According to MACE-MPA-0 (machine-learned potential), tetragonal CuSiSb2 (#123) has a formation enthalpy of 0.42 eV per atom.
According to DFT (PBEsol), cubic RbWO3 (#221) has a formation enthalpy of -2.14 eV per atom.
At the PET-OMat-S (machine-learned potential) level, trigonal Sc2YN3 (#164) shows a formation enthalpy of -1.86 eV per atom.
According to rev-vdW-DF2, trigonal B2NAs (#164) has a formation enthalpy of 1.25 eV per atom.
At the r2SCAN meta-GGA level, cubic Y4Sb2Te3 (#215) (remark: doubtful: it includes the strain energy of another functional's geometry) shows a formation enthalpy of -0.97 eV per atom.
At the MACE-MPA-0 (machine-learned potential) level, KAlGeO4 (P31c) shows a formation enthalpy of -2.43 eV per atom.
According to DFT (PBEsol), TiSnS3Se (P3m1) (remark: doubtful: it includes the strain energy of another functional's geometry) has a formation enthalpy of -0.82 eV per atom.
According to DFT-LDA, trigonal SnSi5 (#157) (remark: doubtful: it includes the strain energy of another functional's geometry) has a formation enthalpy of 0.10 eV per atom.
At the DFT (PBE) level, Nb3AsP2 (Cm) (Cm order with 50% unlike pairs) shows a formation enthalpy of -0.90 eV per atom.
At the DFT (PBE) level, FeCo3Te8 (R-3) shows a formation enthalpy of -0.17 eV per atom.
At the PBEsol+D3 level, triclinic Ga8SnGeO16 (#2) (remark: doubtful: it includes the strain energy of another functional's geometry) shows a formation enthalpy of -1.90 eV per atom.
At the DFT (PBE) level, Zn8S3Se3Te2 (P3m1) shows a formation enthalpy of -0.64 eV per atom.
At the DFT (PBE) level, RuWMo2 (Fm-3m) shows a formation enthalpy of 0.19 eV per atom.
At the revPBE+D3(BJ) level, Rb3Ca2Cl7 (I4/mmm) shows a formation enthalpy of -2.40 eV per atom.
At the DFT (PBE) level, TaW3 (P2/m) shows a formation enthalpy of -0.08 eV per atom.
According to PET-OMat-S (machine-learned potential), rhombohedral Co4GeSi3 (#146) has a formation enthalpy of -0.49 eV per atom.
At the SevenNet-l3i5 (machine-learned potential) level, tetragonal RuMo (#123) shows a formation enthalpy of 0.06 eV per atom.
According to MACE-MPA-0 (machine-learned potential), GeSiC2 (R3m) has a formation enthalpy of 0.27 eV per atom.
According to r2SCAN meta-GGA, tetragonal ZrTiN2 (#123) has a formation enthalpy of -1.87 eV per atom.
According to SevenNet-l3i5 (machine-learned potential), monoclinic LuNbO4 (#4) has a formation enthalpy of -3.05 eV per atom.
According to PET-OMat-S (machine-learned potential), rhombohedral Zr2MoRh3 (#166) has a formation enthalpy of -0.52 eV per atom.
At the PET-MAD-S 1.6 (machine-learned potential) level, orthorhombic Rh2InGe3 (#42) shows a formation enthalpy of -0.26 eV per atom.
At the DFT (PBE) level, ZrNbN2 (P3m1) (remark: doubtful: it includes the strain energy of another functional's geometry) shows a formation enthalpy of -1.03 eV per atom.
According to PBE+D3(BJ), trigonal Ga2AlP3 (#156) has a formation enthalpy of -0.46 eV per atom.